DFT results

* amorphous oxide with a metal composition of In:Ga:Zn = 2:1:1, O atom (neighbours In at 2.09 Å (which has 5 O), In at 2.11 Å (5 O), In at 2.19 Å (6 O); H at 2.28 Å; 2.28 Å from the defect) at an O vacancy holding two H (charge 0; as two H on metals; the missing O was bonded to 1 In, 1 Ga and 1 Zn; nearest metals Zn at 1.5 Å, Ga at 2.0 Å, In at 2.2 Å, Ga at 2.8 Å and Zn at 3.7 Å): DFT-r2SCAN (remark: not checked against measurements; a learned potential made the glass; with the core hole its sign may differ) O 1s BE shift (initial state only) vs. mean O BE of the defect-free film -0.37 eV, defect-induced initial-state shift in the O 1s binding energy of the same atom -0.60 eV
* hydrogenated amorphous silicon carbonitride (a-SiCN:H, 39 at.% H, Si₃₆N₂₂C₂₈H₅₄ cell), reaction Si-H + HCl → Si-Cl + H2 of one molecule with one Si-H bond, at one 1.49 Å bond picked as typical, with the attacked Si bonded to 2 H and 2 C, and the leaving H to 1 Si: r2SCAN on r2SCAN+rVV10 geometries (remark: barely checked against measurements; the glass is a bond-switching model; probably about 0.2 eV too low, to judge by coupled cluster on molecules) ΔE‡ (relative to the separated gas molecule and glass) 1.15 eV, barrier to reaction from the molecule's energetically most favourable state beside the bond 1.50 eV
* CH₃CH(CH₃)NHCCH* → CH₃CH(CH₃)NCCH* + H* on Co/Si-terminated CoSi(100): harmonic transition-state theory on RPBE//rev-vdW-DF2 log10 k_fwd (s⁻¹) at 200 °C 3.9, log10 k_fwd (s⁻¹) at 300 °C 5.5, log10 k_fwd (s⁻¹) at 400 °C 6.7, 300 °C reverse rate constant per site at unit coverages, log10(k/s⁻¹) 8.2, log10 of the fraction of gas-phase collisions with the surface that lead to reaction at 300 °C 0.0
* anatase TiO2 with 1 In for Ti and 1 Cl for O in 8 formula units, lowest arrangement found, stress-free, space group P1, the ideal anatase cell's axes a ≤ b: PBEsol on r2SCAN+rVV10 geometries (remark: not checked against measurements; functionals give different forms of the anatase cell) average Born effective charge of Cl along the a axis -0.51 e, site-averaged b-axis Born effective charge of chlorine -2.40 e, mean chlorine Born dynamical charge along c -1.07 e, average Born effective charge of O along the a axis -3.05 e, site-averaged b-axis Born effective charge of oxygen -2.37 e, mean oxygen Born dynamical charge along c -2.62 e
* YCu₂Si₂ in I4/mmm: LAK (remark: not checked against measurements) Sharvin conductance per unit area through the (001) plane 0.463 ×10¹⁵ S/m², Sharvin conductance per unit area through the (100) plane 0.451 ×10¹⁵ S/m², Sharvin conductance per unit area through the (110) plane 0.425 ×10¹⁵ S/m², Sharvin conductance per unit area through the (101) plane 0.457 ×10¹⁵ S/m², Sharvin conductance per unit area through the (111) plane 0.432 ×10¹⁵ S/m², orientation-averaged ballistic conductance per unit area 0.456 ×10¹⁵ S/m²
* Au₃Cd in Pm3̄m, averaged over orientations, single crystal with fully diffuse surfaces: RPBE + a Boltzmann size-effect model (remark: not checked against measurements; its bulk resistivity comes from a calculation that missed its lab check) film resistivity ρ at t = 5 nm, T = 295 K 15.6 μΩ cm, film resistivity ρ at t = 10 nm, T = 295 K 11.6 μΩ cm, film resistivity ρ at t = 20 nm, T = 295 K 9.35 μΩ cm, film resistivity ρ at t = 50 nm, T = 295 K 8.02 μΩ cm
* 4H-SiC in P63mc, P on C's site, 4H polytype, quasi-cubic (k) C site, charge +1, no free-carrier scattering, 1e20 defects/cm³: HSE06 (partly with r2SCAN force constants) + T-matrix and Boltzmann transport (remark: the same calculation in r2SCAN missed its lab check on dopants that give free carriers; the defect's scattering is probably a little low) mode-averaged phonon-defect scattering rate at 2 THz with only the interatomic force constants (IFCs) perturbed 0.025 ns⁻¹, mode-averaged phonon-defect scattering rate at 3 THz with only the interatomic force constants (IFCs) perturbed 0.14 ns⁻¹, mode-averaged phonon-defect scattering rate at 4 THz with only the interatomic force constants (IFCs) perturbed 0.53 ns⁻¹, mode-averaged phonon-defect scattering rate at 6 THz with only the interatomic force constants (IFCs) perturbed 4.1 ns⁻¹, mode-averaged phonon-defect scattering rate at 8 THz with only the interatomic force constants (IFCs) perturbed 63 ns⁻¹, mode-averaged phonon-defect scattering rate at 12 THz with only the interatomic force constants (IFCs) perturbed 57 ns⁻¹
* single Ti impurity on a subsurface Ni site 3.4 Å deep in ferromagnetic Ni(100): BEEF-vdW on rescaled rev-vdW-DF2 geometries (remark: the same calculation in rev-vdW-DF2 missed its lab check on pure metals) substitution energy of Ti for Ni relative to solid Ti and ferromagnetic bulk Ni -1.44 eV, energy change on moving the impurity to this site from an equivalent site 5.2 Å below the surface 0.02 eV
* reaction MoBr₄(g) + 8 SiH₂I₂(g) → MoSi₂(s) + 4 SiI₄(g) + 2 SiBr₂(g) + 8 H₂(g): RPBE//rev-vdW-DF2 (remark: this method missed its lab check, putting depositions too far uphill) electronic reaction energy ΔE_r -0.10 eV, reaction free energy at 200 °C with each gas at 1 bar -2.38 eV, reaction free energy at 300 °C with each gas at 1 bar -2.79 eV, reaction free energy at 400 °C with each gas at 1 bar -3.21 eV
* Al(111) with a terrace H coverage of 3.6 nm⁻², etch step *AlH + *H → AlH2(g) (the Al is an adatom, and takes H from the terrace), 1.10 nm² cell: RPBE//r2SCAN+rVV10 (remark: not checked against measurements; the open-shell product is less sure) overall barrier including desorption (largest rise from any state to a later one) 1.96 eV
* clean TiN(100), C atom (in C8H10O2Ru; bonded to 3 C and Ru; one of 2 alike) of the adsorbed product of the step Ru(dmbd)(CO)3 → Ru(dmbd)(CO)2* + CO* (dmbd = 2,3-dimethylbutadiene), coverage 0.86 per nm²: PBEsol ΔSCF on r2SCAN+rVV10 geometries (remark: its lab check passed, but had no case like this; the product may have lower forms; a charge-transfer final state, so the main line may lie higher) C 1s core-level binding energy relative to E_F (calibrated against one experimental peak) 285.08 eV
* one added water molecule (whole or as two hydroxyls) in amorphous In-Ga oxide (In:Ga = 1:1), mean over sites beside voids: HISS (remark: a learned potential made the glass; not checked against measurements, and a related check on crystals missed) E(2 OH) − E(intact molecule) -0.40 eV
* C in Fd3̄m, Zn in an interstitial position, neutral: DFT-r2SCAN minimum principal value of the onsite force-constant tensor Φ_ii of the zinc atom 33.3 eV/Å², intermediate principal on-site spring constant k_mid of zinc 34.4 eV/Å², largest eigenvalue of the on-site force-constant matrix of Zn 54.9 eV/Å²
* gas-phase dissociative ionization e⁻ + PGMEA → CH3CHOC(O)CH3⁺ + CH2OMe + 2 e⁻, parent molecule: 1-methoxy-2-propyl acetate: B2GP-PLYP-D3(BJ)//ωB97X-D3(BJ) (remark: this method's mean absolute error is over its lab check's limit) thermochemical threshold at 0 K 10.09 eV
* diamond cubic Si in Fd-3m, interstitial Ta, in its lowest form at each charge: DFT-r2SCAN lowest principal value of the force dipole tensor at defect charge q = 0 (positive when it dilates the crystal) 3.4 eV, second-largest principal component of the elastic dipole tensor for charge state 0 (positive if the defect expands the lattice) 3.4 eV, maximum eigenvalue of the elastic dipole tensor P_ij for q = 0 (positive = expansive) 4.6 eV
* unsupported (101) nanosheet comprising 5 cationic layers of t-Hf₀.₅Zr₀.₅O₂ (P42/nmc), indexed on a 3.6 × 3.6 × 5.2 Å cell, Hf and Zr in alternate planes, with 1 × (O replaced by 2 F) on each face per 45 Å² cell: one-shot HSE06 on r2SCAN+rVV10 orbitals and geometries (remark: not checked against measurements; the k-mesh can miss a band edge) bulk-referenced EA on the higher-vacuum-level side of the slab 3.10 eV, electron affinity χ of the lower-E_vac face, referenced to the bulk conduction band minimum 3.07 eV
* sulfur interstitial embedded in the layer of an unsupported 2H-MoS₂ monolayer: dielectric-dependent range-separated hybrid r2SCAN (remark: the same atoms are lower as another defect; such values missed their lab check) acceptor level (0/−) above E_v 2.31 eV, acceptor level (0/−) below E_c 0.44 eV, position of the 0/-1 defect transition level relative to E_vac -4.35 eV, double acceptor level (−/2−) above E_v 2.82 eV, double acceptor level (−/2−) below E_c -0.06 eV, position of the -1/-2 defect transition level relative to E_vac -3.84 eV
* gaseous Hf(GeH3)Cl3⁻, doublet, anion of: trichloro(germyl)hafnium: ωB97X-D3(BJ) maximum Cl-Hf-Ge angle 131 degrees
* clean W(110), bis(ethylbenzene)molybdenum adsorbed on a full inhibitor layer of bis(dimethylamino)dimethylsilane (bound by SiMe2(NMe2)2 → SiC4H12N* + C2H6N*; 1.3 per nm²), less one molecule per cell,, 1.48 nm² cell: rev-vdW-DF2//r2SCAN+rVV10 (remark: not checked against measurements; a structure isn't fully relaxed; crowded by its periodic images) molecular E_ads, negative for exothermic adsorption -2.42 eV
* a-InGaZnO₄ functionalized with OH at 6.9 groups/nm², N atom (bonded to 2 C and Zr, and to Ga of the surface; N-C 1.47 Å, N-Zr 2.35 Å, N-surface Ga 2.16 Å) of intact adsorbed ZrCp(NMe2)3, coverage 0.86 per nm²: PBEsol ΔSCF on r2SCAN+rVV10 geometries (remark: not checked against measurements; one small patch, and a learned potential made the glass; the surface is metastable, as it has a lower form; at best metastable, as a reacted form is lower) N 1s binding energy shift with respect to N bound to 2 C and one Zr in gas-phase CpZr(NMe2)3 0.11 eV
* (2×2)-O_fcc/Ir(111) at θ_O = 0.25, O atom (in OH; bonded to H, and to 2 Ir of the surface; donating an H bond to O) of reacted H2O2 (split into 2 × OH (on Ir)), coverage 0.98 per nm²: r2SCAN+rVV10 (remark: other products may be lower) d_O-H 1.02 Å, O–Ir bond length to the surface 2.08 Å, H···O distance of the donated hydrogen bond 1.53 Å, height along the surface normal, measured from the adsorbate-free slab's topmost heavy atom 0.5 Å
* dissociative attachment process e + AsOF₂ → F + AsOF⁻ in the gas phase: ωB97M-V//ωB97X-D3(BJ) (remark: not checked against measurements) thermochemical threshold at 0 K 1.14 eV
* Si(OEt)4 adsorbed on amorphous Al2O3 with 7.2 F per nm², coverage 0.45 per nm², intact: r2SCAN+rVV10 (remark: one small patch, and a learned potential made the glass; the surface is metastable, as it has a lower form) total Bader charge summed over the adsorbate atoms, net of nuclear charge 0.05 e, change in vacuum level on adsorption -1.26 eV
* SiI3CH3 adsorbed on Si-terminated C54-TiSi2(111): r2SCAN+rVV10//rev-vdW-DF2 (remark: the same calculation in rev-vdW-DF2 missed its lab check on binding energies) Gibbs free energy change on adsorption (harmonic) at 200 °C and 10 Pa 0.69 eV, Gibbs free energy change on adsorption (harmonic) at 300 °C and 10 Pa 0.95 eV, Gibbs free energy change on adsorption (harmonic) at 400 °C and 10 Pa 1.22 eV
* the reaction cyclo[CCH2CHCHCHCHCHCH]* → cyclo[CCH2CCHCHCHCHCH]* + H* on Si-terminated PtSi(011) (axes b < a < c): RPBE//rev-vdW-DF2 forward activation barrier from the adsorbed reactant 1.51 eV
* the first transition state in the aqueous cleavage of the In-O bond of In(OH)2(H2O)-OIn(OH)2(H2O) (a cluster model of In2O3) by H2PO4⁻, 3 further explicit waters, etchant at 1 mol/L, a path on which the metal first binds the new group; at this point: In-O forms: ωB97M-V/SMD//B3LYP-D4 Wiberg bond index of the In–O bond to the leaving group 0.39, central In atomic charge (IAO) 1.59 e, q_IAO(leaving O) -0.91 e, In-O Wiberg bond order (forming bond) 0.07
* gaseous PtF3⁺, triplet, cation of: platinum trifluoride: ωB97M-V//ωB97X-D3(BJ) (remark: a ground state's spin is unsure) electronic energy difference (singlet minus triplet) 0.03 eV
* Ge dangling bond (backed by two Si and one Ge) with added H near the interface of SiO2 on relaxed Si0.25Ge0.75(001), 1.4 Å into the Si0.25Ge0.75 from interface 1: DFT-r2SCAN (remark: one site in one model; a lower structure may be missing; the same calculation in HSE06 missed its lab check) binding energy (positive if bound) relative to interstitial H 8.6 Å into the Si0.25Ge0.75 (Fermi level at the VBM of Si0.25Ge0.75) 2.06 eV, binding energy (positive if bound) relative to interstitial H 8.6 Å into the Si0.25Ge0.75 (Fermi level at mid-gap of Si0.25Ge0.75) 2.16 eV, binding energy (positive if bound) relative to interstitial H 8.6 Å into the Si0.25Ge0.75 (Fermi level at the CBM of Si0.25Ge0.75) 1.73 eV
* Mo(110)-(2×1) with 0.5 ML of O in threefold hollow sites, C atom (in C9H17N2Zr; bonded to H, 2 C and Zr; one of 5 alike) of reacted ZrCp(NMe2)3 (split into C9H17N2Zr (on Mo and O) and C2H6N (on Mo)), coverage 0.89 per nm²: r2SCAN on r2SCAN+rVV10 geometries (remark: other products may be lower) ground-state q_Bader(C) -0.22 e, Bader charge of C with the core hole (hole charge included) -1.30 e, adsorbate Bader electron gain in the core-hole state (overstates charge transfer) 0.65, difference between the highest and lowest initial-state C 1s shifts of like atoms 0.11 eV
* gaseous RhF(CO)2⁻, doublet, anion of: dicarbonylfluororhodium: ωB97X-D3(BJ) minimum Hirshfeld spin population on a single CO ligand 0.16, highest Hirshfeld spin population among the CO ligands 0.17
* InF3(01-12), reaction In* + 3 F* + 3 HBr(g) → In vacancy + InBr3(g) + 3 HF(g) at a top In atom (originally bonded to 6 F), 1.17 nm² cell: RPBE//r2SCAN+rVV10 (remark: r2SCAN+rVV10 missed its lab check on which materials etch) overall energy of reaction per atom etched 1.02 eV
* Ge(100)-(2×1) with the dangling bond of each dimer atom saturated by H, band of the symmetric C-H stretch of CH2 bonded to C and N (2 modes per cell) at the reacting site after the step Ge-H* + Hf(NEtMe)4 → Ge-Hf(NEtMe)3* + HNEtMe, 1.3 nm² cell: r2SCAN+rVV10 (remark: the product may have lower forms) harmonic band position averaged over modes with intensities as weights 2924 cm^-1, fundamental frequency in the Morse oscillator model 2785 cm^-1, harmonic wavenumber after deuteration (H → D) 2126 cm^-1